GaAlB4N6 (Cm), Zn substituting for Al, 1 in 6; r2SCAN; cell parameter a 10.25 Å; cell parameter along the b axis 2.731 Å; lattice parameter c 6.719 Å; average distance from the dopant site to its 4 nearest neighbors 1.876 Å; lattice volume change on a per-atom basis 0.200 %
TiSiC2 (P3m1), Nb substituting for Ti (site 2 of 3), 1 in 9; PBE; cell parameter a 3.206 Å; lattice parameter c 16.05 Å; average distance from the dopant site to its 4 nearest neighbors 2.055 Å; lattice volume change on a per-atom basis 0.560 %